Simulation summary

Formula & Symmetry & Functional & Theoretical electronic band gap [eV] \\
\hline
Sr3Ga2O6 & I4/mmm, tetragonal & hybrid DFT (HSE06) & 2.90 \\
Ba3Sc2O5F2 & I4/mmm, tetragonal & hybrid DFT (HSE06) & 5.56 \\
lithium zirconium nitride (Li2ZrN2) & P-3m1, trigonal & hybrid DFT (HSE06) & 2.77 \\
Co3AlO6 & R3, rhombohedral & hybrid DFT (HSE06) & 3.84 \\
ScGaTe2Se & Pnma & DFT (r2SCAN) & 1.07 \\
Nb2MoAu2 & I4/mmm, tetragonal & optB86b-vdW & 0.00 \\
Li2Ba2AgAsTe2 & P63/mmc, hexagonal & DD-RSH-CAM with spin-orbit coupling & 1.68 \\
Al39AsP40 & Cm, monoclinic & hybrid DFT (HSE06) & 1.95 \\
BaMgCdTe3 & Cmcm, orthorhombic & G0W0 with spin-orbit coupling & 2.10 \\
Zn6CF16 & I-43m & hybrid DFT (HSE06) & 6.82 \\
PdSn3O8 & Cmmm, orthorhombic & hybrid DFT (HSE06) & 2.40 \\
MgZn2Be3Te6 & Pna21, orthorhombic & hybrid DFT (HSE06) & 2.91 \\
GaAlIr2Te8 & P2/m, monoclinic & hybrid DFT (HSE06) & 0.00 \\
CoGa5O9 & C2/m, monoclinic & hybrid DFT (HSE06) & 4.12 \\
Lu5Bi3S12 & Pm, monoclinic & r²SCAN+rVV10 & 2.20 \\
CuIn15O24 & R-3, rhombohedral & hybrid DFT (HSE06) & 2.59 \\